{"compound": "GaMg₂", "space_group": "P-62c", "system": "Sn_Mg center (13-fold site), 8.33% Sn-doped", "method": "HSE06 hybrid DFT", "density of electronic states g(E) within roughly 0.4 eV on either side of the Fermi level [states/eV per atom]": 0.283}
{"compound": "SnGe2SiTe5S3", "space_group": "P1", "method": "MACE-MPA-0+D3(BJ) (machine-learned potential)", "volume per atom [Å³ per atom]": 29}
{"compound": "Al8AsP3Sb4", "space_group": "C2", "method": "SevenNet-0 (machine-learned potential)", "G_VRH [GPa]": 26.13, "Young's modulus E in the Hill approximation [GPa]": 69.55, "maximum zone-centre phonon frequency ω_max of the modelled cell [cm^-1]": 383.1, "mixing energy relative to Al₂AsSb and Al₂PSb in the I-42d structure [meV/atom]": 2.282, "isotropic Poisson ratio (VRH)": 0.331, "calculated Vickers hardness (empirical relation) [GPa]": 3.946}
{"compound": "SnPb₄S₂Se₃", "space_group": "R-3m", "method": "r2SCAN meta-GGA", "remark": "doubtful", "reciprocal of the direction-averaged inverse hole effective mass [mₑ]": 0.128}
{"compound": "(100) stannite CdAg₂GeSe₄ surface", "space_group": "I-42m", "system": "slab thickness = 8.8 Å", "method": "HSE06 hybrid DFT", "CBM depth below vacuum [eV]": 4.9}
{"compound": "AcZnAsO", "space_group": "P4/nmm", "method": "DFT (PBEsol)", "computed direct gap E_g,dir [eV]": 0.265}
{"compound": "(0001) InZn₃Ag₃ surface", "space_group": "P6₃/m", "system": "slab thickness = 9.3 Å", "method": "HSE06 hybrid DFT", "remark": "doubtful", "density of electronic states g(E) within roughly 0.2 eV on either side of the Fermi level [states/eV per atom]": 0.321}
{"compound": "CuNiCo₄", "space_group": "R3", "system": "Al_Co center (next to 6 Co, 3 Cu and 3 Ni), 1 of 16 replaced", "method": "r2SCAN meta-GGA", "energy of substitution [eV]": -0.9}